Task: estimate the transition-state theory on ωB97M-V//r2SCAN+rVV10 result for SiH3Cl adsorbed on amorphous HfO2 film surface with an areal OH density of 6.7/nm² (1.19 nm² supercell) (remark: not checked against measurements; one patch of a glass that a learned potential made).
Answer: Ea(molecular desorption, 250 °C) in the Arrhenius rate law 0.53 eV, log10 k_des (k_des in s⁻¹) for desorption of the intact molecule at 150 °C 10.9, log10 k_des (k_des in s⁻¹) for desorption of the intact molecule at 250 °C 12.1 and log10 k_des (k_des in s⁻¹) for desorption of the intact molecule at 350 °C 12.9

Q: What does transition-state theory on r2SCAN+rVV10 give for MoF6 adsorbed on a full inhibitor layer of butanal (bound by butanal → C4H7O* + ½ H2; 5.9 per nm²), less one molecule per cell, on clean (110) facet of Mo (1.54 nm² supercell) (remark: not checked against measurements; it binds more strongly between the inhibitors; the adsorbed precursor is ionized, so this holds only at about one per cell; with estimated vibrations)?
A: The Ea(molecular desorption, 400 °C) in the Arrhenius rate law is 1.58 eV, the log₁₀ of the Arrhenius prefactor for desorption of the intact molecule, in s⁻¹, at 400 °C is 15.3, the log10 k_des (k_des in s⁻¹) for desorption of the intact molecule at 250 °C is 0.1, the log10 k_des (k_des in s⁻¹) for desorption of the intact molecule at 400 °C is 3.5 and the log10 k_des (k_des in s⁻¹) for desorption of the intact molecule at 550 °C is 5.7.

Q: What does transition-state theory on optB88-vdW//r2SCAN+rVV10 give for tetrakis(dimethylamido)hafnium adsorbed on a full inhibitor layer of (dimethylamino)trimethylsilane (bound by SiMe3(NMe2) → SiC3H9* + C2H6N*; 1.1 per nm²) on Ru(0001) with O adatoms occupying 25% of the hcp hollow sites in a (2×2) array (1.76 nm² supercell) (remark: not checked against measurements; with estimated vibrations)?
A: The Ea(molecular desorption, 250 °C) in the Arrhenius rate law is 1.06 eV, the log10 k_des (k_des in s⁻¹) for desorption of the intact molecule at 150 °C is 6.4, the log10 k_des (k_des in s⁻¹) for desorption of the intact molecule at 250 °C is 8.9 and the log10 k_des (k_des in s⁻¹) for desorption of the intact molecule at 350 °C is 10.5.

Q: What does transition-state theory on optB88-vdW//r2SCAN+rVV10 give for H2 adsorbed on TiN(111) whose next N layer is entirely O, with one O in three carrying H, and with the surface product of O-H* + MoO2Br2 → O-MoO2Br* + HBr (0.93 nm² supercell) (remark: not checked against measurements; the reference surface relaxed to a lower form)?
A: The Ea(molecular desorption, 250 °C) in the Arrhenius rate law is 0.01 eV, the log10 k_des (k_des in s⁻¹) for desorption of the intact molecule at 150 °C is 11.9, the log10 k_des (k_des in s⁻¹) for desorption of the intact molecule at 250 °C is 11.9, the log10 k_des (k_des in s⁻¹) for desorption of the intact molecule at 350 °C is 11.9 and the log10 k_des (k_des in s⁻¹) for desorption of the intact molecule at 450 °C is 11.9.

Task: estimate the transition-state theory on r2SCAN+rVV10 result for tris(methylcyclopentadienyl)yttrium adsorbed on bare W(110) (1.13 nm² cell) (remark: crowded by its periodic images; the adsorbed molecule has a nearly broken bond).
Answer: Ea(molecular desorption, 250 °C) in the Arrhenius rate law 4.01 eV, log₁₀ of the Arrhenius prefactor for desorption of the intact molecule, in s⁻¹, at 250 °C 20.1, log10 k_des (k_des in s⁻¹) for desorption of the intact molecule at 150 °C -27.7, log10 k_des (k_des in s⁻¹) for desorption of the intact molecule at 250 °C -18.5, log10 k_des (k_des in s⁻¹) for desorption of the intact molecule at 350 °C -12.3 and log10 k_des (k_des in s⁻¹) for desorption of the intact molecule at 450 °C -7.9

Task: estimate the transition-state theory on optB88-vdW//r2SCAN+rVV10 result for MoO2Cl2 adsorbed on a full inhibitor layer of trimethoxy(phenyl)silane (bound by SiPh(OMe)3 + H* → SiC8H11O2* + CH4O; 1.8 per nm²), less one molecule per cell, on amorphous Al2O3 with 7.2 OH per nm² (1.11 nm² cell) (remark: not checked against measurements; one patch of a glass that a learned potential made; the slab has a lower form; with estimated vibrations).
Answer: Ea(molecular desorption, 400 °C) in the Arrhenius rate law 1.34 eV, log10 k_des (k_des in s⁻¹) for desorption of the intact molecule at 250 °C 4.8, log10 k_des (k_des in s⁻¹) for desorption of the intact molecule at 400 °C 7.7 and log10 k_des (k_des in s⁻¹) for desorption of the intact molecule at 550 °C 9.6

Q: What does transition-state theory on r2SCAN+rVV10 give for GaCl3 adsorbed on a full inhibitor layer of (dimethylamino)trimethylsilane (bound by SiMe3(NMe2) + H* → SiC3H9* + C2H7N; 2.8 per nm²) on amorphous SiO2 film surface with an areal OH density of 4.1/nm² (1.45 nm² supercell) (remark: not checked against measurements; one patch of a glass that a learned potential made; the slab has a lower form; with estimated vibrations)?
A: The Ea(molecular desorption, 250 °C) in the Arrhenius rate law is 0.70 eV, the log₁₀ of the Arrhenius prefactor for desorption of the intact molecule, in s⁻¹, at 250 °C is 18.1, the log10 k_des (k_des in s⁻¹) for desorption of the intact molecule at 150 °C is 9.7, the log10 k_des (k_des in s⁻¹) for desorption of the intact molecule at 250 °C is 11.3 and the log10 k_des (k_des in s⁻¹) for desorption of the intact molecule at 350 °C is 12.4.

Task: estimate the transition-state theory on r2SCAN+rVV10 result for methoxo(methyl)bis(methylcyclopentadienyl)hafnium adsorbed on clean NiAl(110) (0.92 nm² supercell) (remark: not checked against measurements).
Answer: Ea(molecular desorption, 250 °C) in the Arrhenius rate law 1.08 eV, log₁₀ of the Arrhenius prefactor for desorption of the intact molecule, in s⁻¹, at 250 °C 19.9, log10 k_des (k_des in s⁻¹) for desorption of the intact molecule at 150 °C 7.0, log10 k_des (k_des in s⁻¹) for desorption of the intact molecule at 250 °C 9.5, log10 k_des (k_des in s⁻¹) for desorption of the intact molecule at 350 °C 11.2 and log10 k_des (k_des in s⁻¹) for desorption of the intact molecule at 450 °C 12.3